DFT results

LDA+U predicts that ZrHfMg2N4 [P2/m, No. 10] (remark: doubtful) has a conduction-band effective mass of 0.32 m₀.
r2SCAN+D3(BJ) predicts that AgBC4PN3 [R3m, No. 160] (+2.4% uniaxial strain along [11-20]) (remark: doubtful) has a conduction-band effective mass of 3.29 m₀.
HSE predicts that C5Cl3MnO5Sn [P21/c] (-2% biaxial strain in the (001) plane) has a conduction-band effective mass of 1.69 m₀.
HSE predicts that Hf2TiS3Se3 [R3, No. 146] has a conduction-band effective mass of 0.60 m₀.
GGA-PBEsol gives CaSrNI [R3m, No. 160] a conduction-band effective mass of 0.50 m₀.
r²SCAN gives Be3MgSe4 [P-43m, No. 215] (+1.5% biaxial strain in the (001) plane) a conduction-band effective mass of 0.42 m₀.
mBJ predicts that wolframite-type WMgO4 [P2/c, No. 13] has a conduction-band effective mass of 3.14 m₀.
GLLB-SC gives MgTe [F-43m] (at 1.5 GPa) a conduction-band effective mass of 0.38 m₀.
rVV10 gives C6H16B2Cl4N2 [P-1, No. 2] (+1.5% biaxial strain in the (001) plane) a conduction-band effective mass of 1.06 m₀.
LDA gives AlGa4CuTe8 [P-42m, No. 111] (remark: doubtful: the gap is so narrow that the bands may be inverted) a conduction-band effective mass of 0.07 m₀.
AM05 predicts that Lu2SSe2 [Immm, No. 71] (-1% uniaxial strain along [001]) has a conduction-band effective mass of 0.34 m₀.
r²SCAN predicts that MgGeIn2Sb2O8 [Cm] (remark: doubtful) has a conduction-band effective mass of 1.12 m₀.
LDA predicts that GaBN2 [P3m1, No. 156] (+2% biaxial strain in the (0001) plane) has a conduction-band effective mass of 0.39 m₀.
GGA-PBEsol predicts that Sr2PtH4 [I4/mmm] has a conduction-band effective mass of 0.38 m₀.
r²SCAN gives KSnAs [P63mc] (-2% biaxial strain in the (10-10) plane) a conduction-band effective mass of 0.11 m₀.
r²SCAN predicts that ScSn2TaO6 [Fm-3m] has a conduction-band effective mass of 0.27 m₀.